* RbZn4As3 [P4/mmm]: r2SCAN shifted to the HSE06 gap computed absorption onset relative to the band gap 1.04 eV, direct optical absorption onset E_onset at 10 μm⁻¹ 2.78 eV, absorption coefficient at 589 nm from direct transitions 4.3 per μm, photovoltaic efficiency limit of a 0.5 μm film from direct optical transitions 11.2 %
* Ba6AgN [R-3]: r2SCAN volume dependence of the magnetic moment, ∂ln m/∂ln V -0.29, bulk modulus (K) 14.1 GPa
* Sn2Cs2SeS2 [C2/m]: HSE06 computed minimum direct band gap 1.07 eV, computed energy gap including spin-orbit interaction 0.92 eV, computed minimum vertical band gap in the presence of SOC 1.05 eV
* PtLa2LiO6 [P2_1/c]: HSE06 maximum magnitude of the atomic-sphere moment μ(Pt) 0.36 μB, maximum magnitude of the atomic-sphere moment μ(O) 0.11 μB
* Li2RuBr6 [P-31m]: r2SCAN+rVV10 calculated density 4.40 g/cc
* NdS2 [P21/c]: r2SCAN neodymium 5d occupation number per atom 1.8, sulfur 3p occupation number per atom 4.5, occupied S 3p band centre relative to the VBM -2.85 eV
* Ag2IrMg6 [P-3m1]: r2SCAN bare conduction-electron plasma energy Ep 6.20 eV, minimum unscreened plasma energy over polarizations 6.01 eV, first (lowest) plasmon energy 10.92 eV, −ε′/ε″ (633 nm) 0.91, solar absorptance αs (opaque) 26 %, luminous transmittance of a 10 nm thick film 24 %
* NpBiBr6 [C2/m]: r2SCAN+rVV10 VBM offset between the two spin channels 1.66 eV, CBM offset between the two spin channels 0.21 eV